Simulation summary

Within LAK on r²SCAN geometries, an O atom (bonded to 1 In and 2 Ga; 2.73 Å from the defect) at an O vacancy holding two H (charge +2; as one H on metal and a hydroxyl; the missing O was bonded to 2 In and 2 Zn; nearest metals In at 1.9 Å, In at 2.1 Å, Zn at 2.4 Å, Zn at 3.1 Å and Ga at 3.6 Å) in reduced-density amorphous InGaZnO<sub>4</sub> (ρ = 5.53 g cm⁻³) (remark: such values missed their lab check; a learned potential made the glass) is found to have a ¹⁷O NMR quadrupolar coupling parameter C_Q of 5.25 MHz. Within HISS, extra H atom at an interstitial site near the amorphous Al<sub>2</sub>O<sub>3</sub>/amorphous InGaZnO<sub>4</sub> interface (0.1 Å from interface 2 in a-Al<sub>2</sub>O<sub>3</sub>, bonded to 1 O for q = +1 and to 1 Ga for q = -1) (remark: one site in one model; shallow levels aren't counted; its depth differs with its charge) is found to have a charge state stable throughout the band gap of amorphous InGaZnO<sub>4</sub> of 1 e. Within ωB97X-D3(BJ), gaseous NiMe⁻ (triplet, anion of: methylnickel) (remark: a ground state's spin is unsure) is found to have a Hirshfeld charge q(Ni) of -0.55 e, a net Hirshfeld charge on the Me ligand of -0.45 e, a Hirshfeld atomic spin population of nickel of 1.86 and a net Hirshfeld spin population (α − β) on Me of 0.14. Within HSE, P on the Si site complexed with a N monovacancy in beta-Si<sub>3</sub>N<sub>4</sub> (charge -1, spin 1/2, on the N site with 3 Si at a mean 1.74 Å, about C1 symmetry, nucleus: Si with 4 N at 1.73 to 1.74 Å, 5.03 Å from the atom with the most spin) (remark: this charge is never the stable one) is found to have a spin-up minus spin-down electron count in the atom's Voronoi cell of 0.014 electrons, a net s-electron spin within the atom's projector augmented-wave sphere of 0.005 electrons, a p-orbital spin population in the atom's PAW sphere of 0.006 electrons and an integrated d spin density inside the atomic PAW sphere of 0.001 electrons. Within PBEsol + harmonic transition-state theory on rescaled r²SCAN geometries and vibrations, Cl<sub>i</sub> diffusion in tetragonal Al<sub>3</sub>Ru<sub>2</sub> (space group I4/mmm) (fastest diffusion direction, in the (001) plane, p(HCl) = p(H<sub>2</sub>) = 1 bar, assuming a dilute solution and no compound formation) (remark: not checked against measurements; reaching this path from the most stable site may cost more) is found to have a log10 permeability in atoms/(m·s) at 100 °C of -70.0, a log10 permeability in atoms/(m·s) at 400 °C of -31.3 and a log10 permeability in atoms/(m·s) at 800 °C of -13.3. The reaction [C4H12NSi]* + Ru(tmm)(CO)3 → [C4H12NSi]Ru(tmm)(CO)2* + CO (Ru(tmm)(CO)3 = tricarbonyl(trimethylenemethane)ruthenium) at a full inhibitor layer of bis(dimethylamino)dimethylsilane (bound by SiMe2(NMe2)2 + H* → SiC4H12N* + C2H7N; 3.1 per nm²) on amorphous Ta<sub>2</sub>O<sub>5</sub> film surface with an areal OH density of 4.7/nm² (1.27 nm² supercell, gas pressure 10 Pa) was studied in transition-state theory on r²SCAN+rVV10 (remark: not checked against measurements; one patch of a glass that a learned potential made; the slab has a lower form; with estimated vibrations), where its Arrhenius activation energy for desorption of the gaseous product at 250 °C equals 0.24 eV, its log10 of the prefactor of desorption of the gaseous product in s⁻¹ at 250 °C equals 14.1 and its log10 of the desorption rate constant of the gaseous product in s⁻¹ at 250 °C equals 11.8. the CH<sub>2</sub>CH<sub>2</sub>CH<sub>2</sub>CH<sub>2</sub>CH<sub>2</sub>CH<sub>2</sub>CHCH ring adsorbed on Ir(211) was studied in detailed balance with unit sticking on rev-vdW-DF2 (remark: this method missed its lab check on binding energies), where its log10 of the desorption rate constant in s⁻¹ at 200 °C equals -7.0, its log10 of the desorption rate constant in s⁻¹ at 300 °C equals -2.7 and its log10 of the desorption rate constant in s⁻¹ at 400 °C equals 0.4. A Zn atom (neighbours O at 1.92, 1.94, 1.97 and 2.03 Å; nearest metal Zn at 2.89 Å; 2.39 Å from the defect) at interstitial H (charge +1; as a hydroxyl; nearest metals Zn at 2.4 Å, Zn at 2.6 Å, In at 2.7 Å, In at 2.9 Å and Zn at 3.0 Å) in a-In–Ga–Zn–O with cation ratio In:Ga:Zn = 5:1:6 was studied in LAK ΔSCF on r²SCAN geometries (remark: not checked against measurements; a learned potential made the glass; without the cell's charged background, about 0.2 eV higher per unit of positive charge), where its Zn 2p binding energy relative to the average for zinc in the defect-free film equals 0.09 eV. Within GGA-PBEsol, O-deficient monoclinic Hf<sub>0.75</sub>Zr<sub>0.25</sub>O<sub>2</sub> (P21/c) with 3.12% of O sites vacant and uncompensated (zero external stress, random alloy modelled by one Hf<sub>24</sub>Zr<sub>8</sub>O<sub>62</sub> SQS) (remark: not checked against measurements) is found to have a short lattice constant of the pseudocubic cell of 5.096 Å, a second-longest pseudocubic lattice parameter of 5.189 Å and a longest pseudocubic axis of 5.256 Å. Within HSE06 on r²SCAN+rVV10 geometries, wurtzite-type GaN with indium substituted on 33.3% of the cation sites (film orientation (0001), biaxial strain +2%, one Ga<sub>32</sub>In<sub>16</sub>N<sub>48</sub> SQS, switching path: uniform, via layered hexagonal) is found to have a computed bandgap (at the transition state) of 2.17 eV. Within r²SCAN+rVV10 on r²SCAN geometries, cleavage through a sheet of interstitial N in the (10-10) plane of hexagonal AlN (space group P6<sub>3</sub>mc) (wurtzite-type, 1 N for every 4 primitive cells of the plane (1.62 per nm²), no net charge on the cell, split across a 1.79 Å gap between atomic layers to leave Al and N outermost on both faces) (remark: not checked against measurements; may depend on the slab's thickness) is found to have a segregation energy per N atom from the bulk to the relaxed fracture surface (negative for an embrittler) of -2.33 eV, a relative change in relaxed W<sub>sep</sub> vs. the pure crystal of -11.6 % and a relaxed work of separation W<sub>sep</sub> (both surfaces combined) of 4.63 J/m². the (31-42) twin boundary in WC-type TaN was studied in LAK + Landauer transport (remark: the same calculation in r2SCAN missed its lab check on pure metals' clean boundaries; a lower structure may exist; sensitive to the cell, as the crystal has few channels), where its AR equals 152 fΩ m², its 1 − T̄ (T̄ = mean electron transmission probability) equals 80.6 % and its Landauer G/A equals 0.005289 ×10¹⁵ S/m².